Simulation summary

Formula, Space group, Case, Functional, Mean E_B(Cu 2p3/2) with the core hole included [eV], Site-to-site spread in Cu 2p3/2 binding energy (max − min) [eV]
Cu₇Mn₁₁O₂₄, P1, element: Cu, "r2SCAN, with a core hole", 930.81, 0.32